The etch reaction MgO(s) + 2 HCl(g) + 2 PEt3(g) → MgCl2(PEt3)2(g) + H2O(g) of bulk solid MgO in Fm-3m was studied in r2SCAN+rVV10, where its energy change of the overall reaction per etched atom equals -0.88 eV. aqueous-phase Si–H scission by HF2⁻ in the Si(SiH3)3-H cluster model of Si (associative path, 1 extra explicit water, 1 M etchant) was studied in LC-ωPBE-D3(BJ)/SMD//B3LYP-D4 (remark: this method missed its lab check; the change with temperature is unreliable; rough, as its top isn't a saddle; with so few waters the barrier may be far off), where its log10 of the pseudo-first-order Eyring rate constant per bond in s⁻¹ at 80 °C and 1 mol/L etchant equals -2.6. Within DD-PBE0 on r2SCAN+rVV10 geometries, perovskite SrZrO3 with 2 In for Zr and 1 O vacancy in 8 formula units (lowest arrangement found, stress-free, space group Pm) (remark: not checked against measurements) is found to have a calculated bandgap of 4.3 eV. H3PO4-assisted hydrolysis of the Si–O bond in Si(OH)3-OAl(OH)2(H2O) (aluminum silicate cluster model) in aqueous solution (3 extra explicit H2O, [etchant] = 1 M, associative pathway) was studied in ωB97M-V/SMD//B3LYP-D4 (remark: this method missed its lab check; includes the metal's uptake of water; the metal may hold too few waters; forms with a further bridge, which can be much lower, were left out), where its ΔE_elec of the product complex vs. separated reactants equals -97.1 kJ/mol. Within rev-vdW-DF2, the band of the Mo-Cl stretch of Cl bonded to Mo (one mode per cell) at the reacting site after the step MoO2Cl2 → MoO2Cl* + Cl* on pristine InAs(110) (in-plane cell area of 1.6 nm²) (remark: the product may have lower forms) is found to have a mean length of the bonds involved in the stretch of 2.250 angstrom. CH2CHCH2 adsorbed on the N/Ti-terminated TiN(100) surface was studied in r2SCAN+rVV10//rev-vdW-DF2 (remark: the same calculation in rev-vdW-DF2 missed its lab check), where its formation energy w.r.t. CH4(g) + H2(g) equals 2.61 eV. Within optB88-vdW//rev-vdW-DF2, the reaction NH3* → NH2* + H* on Mo(321) precovered with 9.0 CO per nm² (1.11 nm² cell) (remark: the same calculation in rev-vdW-DF2 missed its lab check on clean surfaces' barriers; the layer has a lower arrangement that the search missed; the search may have missed a lower arrangement of the layer) is found to have a forward activation barrier from the adsorbed reactant of 1.24 eV and a transition-state destabilization relative to the clean surface, both energies referenced to the gas (positive = less stable) of 0.40 eV. Interstitial Ar in Si2N2O in Cmc21 (in the lowest form on its migration path) was studied in GGA-PBEsol (remark: not checked against measurements), where its relaxation volume of the defect with charge 0 equals 15.3 Å3. Within r²SCAN, GaAlAs2 (P-4m2) with Mg on 12.5% of the Ga sites (1.4×10²¹ cm⁻³) (ordered alloy, periodic array of neutral dopants, at the undoped r2SCAN lattice, no spin-orbit coupling) (remark: not checked against measurements) is found to have a M_rms·V_cell for dopant scattering of holes (q = 0.78 Å⁻¹, states 0.23 eV from E_v) of 52 eV Å³. Within DFT-LDA, antipolar orthorhombic (Pbca) Hf0.5Zr0.5O2 with Gd on 12.5% of the cation sites and compensating vacancies on 3.12% of the O sites (clamped to the polar phase's (001) plane at +2% biaxial strain, in its own lowest orientation, one quasi-random Hf14Zr14Gd4O62 cell) (remark: not checked against measurements) is found to have an energy relative to the polar o-phase (Pca2_1) film of -16.2 meV per formula unit. Within TASK on r2SCAN geometries, hexagonal wurtzite-phase CdSe, space group P6₃mc (No. 186), with I on 6.25% of the Se sites (1.1×10^21 cm^-3) (without spin-orbit coupling, r2SCAN+rVV10 cell size and shape kept as before doping, periodically spaced neutral dopants) (remark: the same calculation in HSE06 missed its lab check) is found to have a calculated change in E_g on adding as many electrons to the undoped host in jellium of -0.087 eV, an optical bandgap increase of the undoped host with as many excess electrons in a homogeneous neutralizing background of 1.340 eV, an optical mass of the pristine host at the same free-electron density with compensating jellium of 0.468 m0 and an unscreened free-carrier plasma energy of the undoped crystal with as many electrons and a uniform neutralising background of 1.80 eV. thermal ALD of TiSi2 on Si-terminated C49-TiSi2(021) (axes a < c < b) from Ti(C6H6)2, then SiH3Cl (doses: 10 Pa for 2 s then 100 Pa for 10 s, with 5 s purges) was studied in a mean-field microkinetic model on r2SCAN+rVV10//rev-vdW-DF2 (worse than guessing on published processes) (remark: this model missed its lab check; growth from the precursor alone may be false; the model has no sink for the precursor's carbon, so any that stays limits growth; some by-products' volatility is assumed; saturation is unsure, as dense layers rebuild the surface; no growth of TiSi2, with solid SiC favoured; that may be false, as this functional puts deposition too far uphill; not yet steady), where its net number of Si atoms deposited per unit area per cycle at 400 °C equals 0.00 atoms/nm² and its net number of Ti atoms deposited per unit area per cycle at 400 °C equals 0.00 atoms/nm². Within rev-vdW-DF2//r2SCAN+rVV10, the reaction H2S(g) → S(surface) + H2(g) on S/Cu(100) with 1.0 S atoms nm⁻² adsorbed on the originally clean surface (surface area of 1.01 nm² per cell) (remark: r2SCAN+rVV10 missed its lab check) is found to have a mean differential reaction energy over the range from zero to this coverage of -1.70 eV. Within r2SCAN on HSE06 geometries, W_Hf in HfO2 in Pca21 (charge 0, spin 1, about C1 symmetry, nucleus: Hf with 7 O at 2.03 to 2.27 Å, 3.39 Å from the atom with the most spin) (remark: the electron may be partly the host's own) is found to have a ∫(ρ↑ − ρ↓) dV over the atom's Voronoi cell of 0.007 electrons. Within r²SCAN, a hydroxyl's H at interstitial H (charge -1; with two electrons trapped on metals) in amorphous In-Ga-O with In:Ga = 1:5 (remark: such values missed their lab check, which had only other elements; a learned potential made the glass; some sites may ionize in a larger cell; some sites aren't minima in HSE06; most sites include a lasting rearrangement of the glass; most sites are probably less stable than at charge +1) is found to have a ²H C_Q magnitude (mean of 33 sites) of 0.248 MHz, a min. absolute ²H QCC (C_Q, 33 sites) of 0.153 MHz, a largest absolute ²H quadrupole coupling constant C_Q among 33 sites of 0.309 MHz, a spread (1 s.d.) in the absolute value of the nuclear quadrupole coupling constant C_Q of ²H among 33 sites of 0.040 MHz, a ²H quadrupole coupling constant magnitude C_Q averaged over the 11 sites where the parent O is coordinated by 2 Ga of 0.239 MHz and a ²H quadrupole coupling constant magnitude C_Q averaged over the 4 sites where the parent O is coordinated by 3 Ga of 0.268 MHz. Within GGA-PBEsol, HfO2:(Al,H) in the polar Pca2₁ phase, 6.25% cation-site Al and 3.12% anion-site H (no applied stress, Hf30Al2O62H2 quasirandom supercell (one configuration), homogeneous reversal via polar-spacer layer interchange) (remark: not checked against measurements) is found to have a ΔE between final and initial polarization states, E_final − E_initial, with dopants kept on their original sites of 33.9 meV per formula unit and a ferroelectric polarization P_s along c, half of the total reversal 2P_s of 48.3 μC/cm2.